Computed values

| crystal | space group | system | theory | result |
|---|---|---|---|---|
| rutile SnO2 | P42/mnm | Ga on Sn's site next to Sb on Sn's site | r2SCAN | lowest energy found relative to the nearest pair (charge 0, 4.76 Å apart) 0.17 eV |
| rhombohedral LaAlO3 | R-3c | F on O's site next to F on O's site | r2SCAN | lowest energy found relative to the nearest pair (charge +2, 3.57 Å apart) -0.09 eV; lowest energy found relative to the nearest pair (charge +2, 4.03 Å apart) -0.11 eV; lowest energy found relative to the nearest pair (charge +2, 4.56 Å apart) -0.07 eV; lowest energy found relative to the nearest pair (charge +2, 4.74 Å apart) -0.08 eV; lowest energy found relative to the nearest pair (charge +2, 4.93 Å apart) -0.09 eV; lowest energy found relative to the nearest pair (charge +2, 5.36 Å apart) -0.09 eV |
| zinc-blende InP | F-43m | Mg on In's site next to Si on In's site | r2SCAN | lowest energy found relative to the nearest pair (charge 0, 5.91 Å apart) 0.11 eV |
| ZrSiO4 | I41/amd | N on O's site next to N on O's site | r2SCAN | lowest energy found relative to the nearest pair (charge -2, 3.38 Å apart) -0.13 eV; lowest energy found relative to the nearest pair (charge -2, 4.06 Å apart) 0.06 eV; lowest energy found relative to the nearest pair (charge -2, 4.16 Å apart) -0.14 eV; lowest energy found relative to the nearest pair (charge -2, 4.21 Å apart) 0.06 eV; lowest energy found relative to the nearest pair (charge -2, 4.55 Å apart) -0.13 eV; lowest energy found relative to the nearest pair (charge -2, 4.92 Å apart) -0.13 eV |